Calculated properties

Q: What does r²SCAN on HSE06 geometries give for an In substitutional on Hf adjacent to an Y substitutional on Hf in m-HfO2 (charge -1, spin 1/2, about C1 symmetry, nucleus: O with 2 Hf at 2.14 to 2.18 Å, 1 In at 2.19 Å and 1 Y at 2.32 Å, 2.47 Å from the atom with the most spin) (remark: this charge is never the stable one; the sign means little, as η is near 1)?
A: The quadrupolar coupling constant χ of oxygen-17 is -1.91 MHz.

Q: What does r²SCAN on HSE06 geometries give for a Ca substitutional on Y adjacent to an O vacancy in cubic O3Y2 (Ia-3, no. 206) (charge 0, spin 1/2, on the Y site with 6 O at a mean 2.28 Å, about C1 symmetry, nucleus: O with 4 Y at 2.25 to 2.32 Å, 4.54 Å from the atom with the most spin)?
A: The quadrupolar coupling constant χ of oxygen-17 is 0.59 MHz and the Voronoi atomic spin population ρ is 0.037 electrons.

Task: estimate the r²SCAN on HSE06 geometries result for Ir on Zr's site in monoclinic ZrO2 (P21/c) (charge +3, spin 2, about C1 symmetry, nucleus: O with 3 Zr at 2.17 to 2.24 Å, 2.92 Å from the atom with the most spin).
Answer: quadrupolar coupling constant χ of oxygen-17 -11.6 MHz and Voronoi atomic spin population ρ 0.726 electrons

Q: What does r²SCAN on HSE06 geometries give for a Mg substitutional on Al adjacent to an Y substitutional on Al in α-Al2O3 (R-3c, no. 167) (charge +1, spin 1, about C1 symmetry, nucleus: O with 2 Al at 1.91 to 1.93 Å, 1 Mg at 2.00 Å, 1 Y at 2.12 Å and 1 O at 2.16 Å, 2.62 Å from the atom with the most spin)?
A: The quadrupolar coupling constant χ of oxygen-17 is -4.70 MHz and the Voronoi atomic spin population ρ is 0.318 electrons.

Task: estimate the r²SCAN on HSE06 geometries result for B on Si's site next to a vacancy of O in HfSiO4 (I41/amd) (charge +2, spin 1/2, about Cs symmetry, nucleus: O with 1 B at 1.41 Å and 1 Hf at 2.25 Å, with the most spin).
Answer: quadrupolar coupling constant χ of oxygen-17 -7.16 MHz and Voronoi atomic spin population ρ 0.614 electrons

Q: What does r²SCAN on HSE06 geometries give for a P substitutional on Si adjacent to a P substitutional on Si in O4SiZr (I41/amd, no. 141) (charge +1, spin 1/2, about Cs symmetry, nucleus: O with 1 Si at 1.61 Å and 2 Zr at 2.19 to 2.21 Å, 2.21 Å from the atom with the most spin, mean of 2 alike) (remark: this charge is never the stable one; the sign means little, as η is near 1)?
A: The quadrupolar coupling constant χ of oxygen-17 is 2.62 MHz.

Q: What does r²SCAN on HSE06 geometries give for a Li substitutional on Zn adjacent to a Sn substitutional on Ga in GaInO4Zn (P2/m, no. 10) (Ga and Zn ordered in rows, charge +1, spin 1/2, about C1 symmetry, nucleus: O with 2 Ga at 1.91 to 2.12 Å and 2 Zn at 1.97 to 2.01 Å, 2.69 Å from the atom with the most spin)?
A: The quadrupolar coupling constant χ of oxygen-17 is -1.98 MHz and the Voronoi atomic spin population ρ is 0.039 electrons.

Q: What does PBEsol on HSE06 geometries give for a W substitutional on In adjacent to an In vacancy in bixbyite In2O3 (charge +1, spin 1/2, on the In site with 6 O at a mean 2.18 Å and the In site with 6 O at a mean 2.19 Å, about C1 symmetry, nucleus: O with 4 In at 2.16 to 2.22 Å, 2.66 Å from the atom with the most spin) (remark: this charge is never the stable one; the sign means little, as η is near 1)?
A: The quadrupolar coupling constant χ of oxygen-17 is -1.42 MHz.

Q: What does r²SCAN on HSE06 geometries give for a Zn substitutional on Ga adjacent to an O vacancy in beta-Ga2O3 (C2/m, no. 12) (charge 0, spin 1/2, on the O site with 3 Ga at a mean 1.91 Å and the Ga site with 6 O at a mean 2.00 Å, about C1 symmetry, nucleus: O with 3 Ga at 1.84 to 1.95 Å, 1.85 Å from the atom with the most spin) (remark: this charge is never the stable one)?
A: The quadrupolar coupling constant χ of oxygen-17 is 6.55 MHz and the Voronoi atomic spin population ρ is 0.064 electrons.

Task: estimate the PBEsol on HSE06 geometries result for a Si substitutional on La adjacent to an O vacancy in hexagonal La2O3 (charge 0, spin 1/2, on the O site with 4 La at a mean 2.39 Å, about Cs symmetry, nucleus: O with 4 La at 2.36 to 2.41 Å, 4.66 Å from the atom with the most spin) (remark: this charge is never the stable one; the sign means little, as η is near 1).
Answer: quadrupolar coupling constant χ of oxygen-17 -0.60 MHz

Task: estimate the r²SCAN on HSE06 geometries result for a Tc substitutional on Ti in tetragonal O3SrTi (I4/mcm, no. 140) (charge +1, spin 1, about C1 symmetry, nucleus: O with 1 Tc at 1.94 Å, 1 Ti at 2.02 Å and 2 Sr at 2.69 to 2.74 Å, 1.94 Å from the atom with the most spin) (remark: some of the distortion may be the host's own).
Answer: quadrupolar coupling constant χ of oxygen-17 -2.11 MHz and Voronoi atomic spin population ρ 0.055 electrons

Task: estimate the r²SCAN on HSE06 geometries result for a Ga substitutional on Mg adjacent to a Li substitutional on Mg in MgO (charge +1, spin 1/2, about Cs symmetry, nucleus: O with 6 Mg at 2.07 to 2.13 Å, 2.94 Å from the atom with the most spin, mean of 2 alike) (remark: HSE06, which gave the structure, may spread the hole too far).
Answer: quadrupolar coupling constant χ of oxygen-17 -0.63 MHz and Voronoi atomic spin population ρ 0.031 electrons